Calculated properties

When AgCdSbS4 (I-4, No. 82) is calculated with PBEsol, the lowest q = 0 optical phonon frequency ν_opt (minus sign if imaginary) is 43.66 cm^-1.

When Hf3ZrO8 (R-3m) (at 15 GPa) is calculated with r2SCAN, the length of lattice vector a is 3.511 Å, the c-axis length is 34.40 Å, the calculated density is 10.24 g/cm³, the nearest-neighbor distance averaged over all atoms is 2.143 Å, the shortest bond length from Hf to its first coordination sphere is 2.139 Å and the longest Hf–X distance (X = first-shell neighbor) is 2.148 Å.

When Sn4H8N2S2 (C2/c) (+2% biaxial strain in the (001) plane) is calculated with r2SCAN, the directional harmonic mean hole mass ⟨1/m_h*⟩⁻¹ is 2.695 m_0.

We ran r2SCAN+D3(BJ) on C5H6N2S5 (P-1) and found that its effective mass of electrons is 1.27 m_0.

We ran MACE-MPA-0 (machine-learned potential) on Y2SiCrO8 (I-4) and found that its bulk modulus K is 143 GPa.

When VReFe4 (F-43m) is calculated with r2SCAN, the calculated density is 10.23 g/cm³, the nearest-neighbor distance averaged over all atoms is 2.498 Å, the length of lattice vector a is 6.688 Å and the average nearest-neighbor distance at the 16-coordinate Re site is 2.804 Å.

We ran r2SCAN on Mn6O (P-31m) and found that its cell volume per atom is 9.9 Å³/atom.

We ran DD-PBE0 on tungsten bronze K2LaNb5O15 (-3.6% biaxial strain in the (001) plane, other dimensions held) and found that its computed lowest direct band-gap energy E_dir is 3.815 eV.

When double perovskite Ba2YSbO6 (Fm-3m) is calculated with HSE06, the computed lowest direct band-gap energy E_dir is 5.755 eV.

We ran HSE06+D3 on WMo2S2Se4 (Cm, No. 8) and found that its length of lattice vector a is 15.95 Å, its unit-cell edge length b is 3.226 Å, its c-axis length is 7.462 Å, its calculated density is 7.181 g/cm³, its nearest-neighbor distance averaged over all atoms is 2.449 Å and its cell angle beta (conventional cell) is 114.4 °.

When V6CSb (R-3, No. 148) is calculated with PBEsol, the cell volume per atom is 13.0 Å³/atom.

We ran SG4 on AgSbSe (Pnma, No. 62) (+0.8% uniaxial strain along [001]) and found that its cell volume per atom is 28.4 Å³/atom.

When Pd2Cu2Sn (C2/m, No. 12) (+3% biaxial strain in the (001) plane) is calculated with PET-OMat-S (machine-learned potential), the strain energy E_s is 10.14 meV/atom and the mean in-plane stress (negative in compression) is 3.435 GPa.

When YGaI2Cl2 (P-1, No. 2) (-2% biaxial strain in the (001) plane) is calculated with DD-r2SCANH, the computed lowest direct band-gap energy E_dir is 3.263 eV.

We ran PBEsol+SOC on U2IrC2 (I4/mmm, No. 139) and found that its electronic DOS in a window of about ±0.2 eV centered on the Fermi energy is 2.104 states/eV per atom, its max. atomic spin moment m_s is 0.446 Bohr magnetons and its maximum absolute m_orb over all atomic sites is 0.406 Bohr magnetons.

We ran PBEsol on HgCd4Te5 (R3m, No. 160) and found that its cell volume per atom is 34.3 Å³/atom.

In experiments on ZnWO4 (P2/c), the bulk modulus is 145 GPa (wolframite). We ran PBEsol on ZnWO4 (zinc tungstate) (P2/c, No. 13) and found that its bulk modulus K is 159 GPa.

We ran r2SCAN on FeRuCu2O8 (I-4, No. 82) (on the lattice of FeRuAg2O8) and found that its magnetization M is 0.13 μB/atom.

When InAl3BP5 (R3m) is calculated with PET-MAD-S 1.6 (machine-learned potential), the heat of formation is -0.40 eV per atom.

We ran TASK on LaCoNb2O7Br (P4/mmm, No. 123) (-1.5% biaxial strain in the (001) plane) and found that its electronic DOS in a window of about ±0.4 eV centered on the Fermi energy is 0.235 states/eV per atom, its spin polarization near the Fermi level is -98.56 % and its max. atomic spin moment m_s is 2.695 Bohr magnetons.

When Mg4ZnSSe4 (P1) (-3% uniaxial strain along [001], other dimensions held) is calculated with TASK, the computed energy band gap is 4.65 eV.

When ZrW3CrN5 (R3m) is calculated with r2SCAN, the calculated density is 12.35 g/cm³, the nearest-neighbor distance averaged over all atoms is 2.149 Å, the length of lattice vector a is 2.949 Å, the c-axis length is 40.97 Å and the average nearest-neighbor distance at the 6-coordinate W site is 2.195 Å.

When ScCsSe2O8 (P-3m1, No. 164) is calculated with PBEsol (remark: doubtful: two programs disagree under PBEsol), the directional harmonic mean hole mass ⟨1/m_h*⟩⁻¹ is 3.307 m_0.

When Nb15In (Pm-3m) is calculated with r2SCAN, the length of lattice vector a is 6.628 Å, the calculated density is 8.604 g/cm³, the nearest-neighbor distance averaged over all atoms is 2.833 Å, the shortest bond length from In to its first coordination sphere is 2.945 Å and the longest In–X distance (X = first-shell neighbor) is 3.314 Å.